First-principles data

r2SCAN gives La2InO2 (I4/mmm) a lattice parameter along the a axis of 4.044 Å, a cell parameter along the c axis of 14.99 Å, a density of 5.754 g/cc, an average nearest-neighbour interatomic distance of 2.654 Å, a shortest In–neighbor distance in the first coordination shell of 3.811 Å and a longest In–X distance (X = first-shell neighbor) of 4.258 Å.